First-principles data

At the RPBE on rescaled PBEsol geometries level, adsorbed atomic O on the (111) surface of Ir (space group Fm-3m) (unreconstructed, with the B step (close-packed, with a triangular microfacet), on the vicinal (332) surface with terraces 12.5 Å wide, one O per 8.1 Å of step, with O at the step, bonded to 2 Ir of the step's edge) (remark: not checked against measurements) shows an energy relative to the most stable terrace site of -0.71 eV.